Calculated properties

Q: What does DFT-r2SCAN give for full-Heusler LiPd2Si?
A: The computed VBM–CBM gap is 0.00 eV.